First-principles data

According to HSE06 on r2SCAN geometries, an O atom (bonded to 2 In and 1 Ga; 3.50 Å from the defect) at interstitial H (charge +1; as a hydroxyl; nearest metals Zn at 2.3 Å, Ga at 2.4 Å, Ga at 2.7 Å, Zn at 2.9 Å and Zn at 3.1 Å) in In-Ga-Zn oxide (amorphous, 1:1:2 metal atomic ratio) (remark: such values missed their lab check; a learned potential made the glass; includes a lasting rearrangement of the glass) has a ¹⁷O quadrupole coupling constant (C_Q) of 6.27 MHz. According to r²SCAN, an O atom (bonded to 2 Ga and 2 Zn; 2.23 Å from the defect) at an O vacancy holding one H (charge -1; as H on metal; the missing O was bonded to 1 Ga and 3 Zn; nearest metals Ga at 1.6 Å, Zn at 1.6 Å, Ga at 2.0 Å, Ga at 3.2 Å and Ga at 3.3 Å) in In-Ga-Zn oxide (amorphous, 1:3:2 metal atomic ratio) (remark: such values missed their lab check; a learned potential made the glass; it may ionize in a larger cell; metals trap two of the electrons, and in HSE06 such forms are almost never as stable as charge +1) has a ¹⁷O quadrupole coupling constant (C_Q) of 3.55 MHz and a quadrupole asymmetry parameter η of 0.83.